First-principles data

## elemental silicon-I, Te_Si-V_Si associate, charge -1, spin 1/2, about Cs symmetry, nucleus: Si with 4 Si at 2.36 Å, 4.0 Å from the atom with the most spin, mean of 2 alike
r2SCAN on HSE06 geometries results
remark: the isotropic part lacks core polarization
isotropic ²⁹Si hyperfine coupling a: -11.7 MHz
axial ²⁹Si hyperfine coupling b (A∥ = a + 2b): -1.88 MHz